First-principles data

Zr<sub>2</sub>Hf<sub>2</sub>O in P4/mmm
functional: r2SCAN
E<sub>f</sub>: -1.17 eV atom⁻¹

Sc<sub>3</sub>C in C2/m
functional: r2SCAN
G-modulus: 41 GPa
Young's modulus E: 104 GPa

rhombohedral LaAlO3 in R-3c
functional: r2SCAN
G-modulus: 110 GPa
Young's modulus E: 280 GPa

NiYC in P4<sub>2</sub>/mmc, (113) slab, spin polarisation off
functional: r2SCAN
WF: 2.91 eV

Nb2Te in C2/m
functional: r2SCAN
B<sub>0</sub>: 109 GPa

AsSeS in C2/m
functional: r2SCAN+rVV10
volume per atom: 22.6 A^3/atom

HfLi<sub>2</sub>N<sub>2</sub> in P-3m1
functional: TASK
excess of the minimum direct energy gap over E<sub>g</sub> (DFT, TASK functional): 0.88 eV

PbTi2O6 in Pbcn
functional: HSE06
magnetic moment per atom: 0.00 μB per atom

GaAl2N3 in Cm
functional: r2SCAN
volumetric mass density: 4.27 g/cm³
decomposition energy ΔE<sub>d</sub> (compound minus competing phases): 6 meV per atom
cohesive energy (E<sub>coh</sub>): 5.36 eV atom⁻¹

V<sub>2</sub>TaC in C2/m
functional: r2SCAN
volumetric mass density: 9.72 g/cm³
decomposition energy ΔE<sub>d</sub> (compound minus competing phases): 89 meV per atom
cohesive energy (E<sub>coh</sub>): 6.63 eV atom⁻¹
DOS(E<sub>F</sub>): 0.51 per eV per atom

Y2Ni12P7 in P-6
functional: r2SCAN
magnetic moment per atom: 0.00 μB per atom

Sn<sub>4</sub>Ga<sub>2</sub>Mn<sub>6</sub>Tm in P6/mmm
functional: r2SCAN
G-modulus: 55 GPa
Young's modulus E: 131 GPa

Ti<sub>6</sub>ON<sub>5</sub> in C2/m
functional: r2SCAN with the coupling to phonons
electronic heat capacity coefficient γ<sub>el</sub> (r2SCAN functional): 27.44 mJ/(mol K²)

SrNb2O6 in P21/c
functional: r2SCAN
lattice thermal conductivity along the a axis at room temperature from the Boltzmann transport equation with r2SCAN: 4.99 W/m·K
lattice contribution to the thermal conductivity along b at room temperature (Boltzmann transport, r2SCAN meta-GGA): 3.65 W/m·K
c-axis phonon thermal conductivity κ<sub>ph</sub> at room temperature (Boltzmann transport equation, r²SCAN meta-GGA): 3.65 W/m·K
MFP below which phonons contribute 50% of κ<sub>lat</sub> at room temperature (r²SCAN, BTE): 22.4 nm
isotope-pure κ<sub>ph</sub> at room temperature, averaged over directions (BTE, r2SCAN): 4.10 W/m·K
four-phonon scattering fraction for heat-carrying modes at room temperature from the Boltzmann transport equation with r2SCAN: 4.0 %

Ti<sub>5</sub>La<sub>4</sub>Te<sub>3</sub>O<sub>24</sub> in P1
functional: r2SCANh
computed electronic band gap: 3.13 eV

Cu<sub>4</sub>Zr<sub>3</sub>Si<sub>2</sub> in P-62m, start: r²SCAN
functional: G0W0@r2SCAN
Fermi-level renormalisation factor Z from single-shot GW on r²SCAN: 0.71
reduction in band dispersion at E<sub>F</sub> by G₀W₀ corrections to r²SCAN: 2 %
occupied bandwidth from G₀W₀ on top of r²SCAN: 7.19 eV

Cu<sub>3</sub>PS<sub>4</sub> (copper(I) tetrathiophosphate) in Pmn2<sub>1</sub>
functional: r2SCAN
ε<sub>∞</sub> (r2SCAN): 8.63

Zn<sub>4</sub>SeS<sub>3</sub> in R3m
functional: r2SCAN+rVV10
lattice thermal conductivity along the a axis at room temperature from the Boltzmann transport equation with r2SCAN: 19.77 W/m·K
lattice contribution to the thermal conductivity along b at room temperature (Boltzmann transport, r2SCAN meta-GGA): 19.77 W/m·K
c-axis phonon thermal conductivity κ<sub>ph</sub> at room temperature (Boltzmann transport equation, r²SCAN meta-GGA): 17.88 W/m·K
MFP below which phonons contribute 50% of κ<sub>lat</sub> at room temperature (r²SCAN, BTE): 253.1 nm
isotope-pure κ<sub>ph</sub> at room temperature, averaged over directions (BTE, r2SCAN): 20.18 W/m·K
four-phonon scattering fraction for heat-carrying modes at room temperature from the Boltzmann transport equation with r2SCAN: 16.0 %

Os<sub>4</sub>Sc<sub>3</sub>Pa in P4/mmm, (112) slab
functional: r2SCAN
E<sub>surf</sub>: 2.04 J m⁻²

Ga<sub>2</sub>Fe<sub>6</sub>B in Fm-3m
functional: r2SCAN
B<sub>0</sub>: 150 GPa

spinel tritin tetranitride
functional: Boltzmann equation in r2SCAN
wave-like tunneling fraction of the lattice thermal conductivity at room temperature from the Boltzmann transport equation with r2SCAN: 1.61 %
anisotropy factor κ<sub>lat</sub>(max)/κ<sub>lat</sub>(min) at room temperature from the BTE with the r2SCAN meta-GGA: 1.00
smallest eigenvalue of the κ<sub>L</sub> tensor at room temperature (r2SCAN-BTE): 43.28 W/m·K
average phonon broadening relative to mode frequency at room temperature from the BTE with the r2SCAN functional: 0.69 %
avg. lattice thermal conductivity (LTC) at room temperature with the r2SCAN meta-GGA: 43.3 W/m·K

Sn<sub>2</sub>Pt<sub>2</sub>Mg in Pmmn
functional: r2SCAN+rVV10, calibrated
isomer shift δ(¹¹⁹Sn): 1.71 mm/s

YHf2N2 in Immm
functional: r2SCAN
E<sub>f</sub>: -1.57 eV atom⁻¹

SnBeAg<sub>2</sub>Se<sub>4</sub> in I-42m
functional: HSE06
volume per atom: 24.5 A^3/atom